Computed values

| Formula | Space group | Method | Result |
|---|---|---|---|
| CsNpPdSe<sub>3</sub> | Cmcm | r2SCAN+rVV10 | absolute local spin moment on Pd including SOC 0.26 Bohr magnetons; absolute local spin moment on Np including SOC 2.91 Bohr magnetons; spin contribution to the total magnetic moment with SOC 2.35 μB per formula unit |
| In<sub>2</sub>Pt<sub>2</sub>RuSnY<sub>3</sub> | Amm2 | DFT-r2SCAN | absolute local spin moment on Ru including SOC 0.44 Bohr magnetons |
| IrMnO<sub>6</sub>Sc | P-31c | r2SCAN+U | absolute local spin moment on Mn including SOC 2.94 Bohr magnetons; absolute local spin moment on Ir including SOC 0.70 Bohr magnetons; absolute local spin moment on O including SOC 0.17 Bohr magnetons; spin contribution to the total magnetic moment with SOC 1.30 μB per formula unit |
| F<sub>6</sub>NpZn | Fm-3m | r2SCAN+U | absolute local spin moment on Np including SOC 2.46 Bohr magnetons; spin contribution to the total magnetic moment with SOC 2.87 μB per formula unit |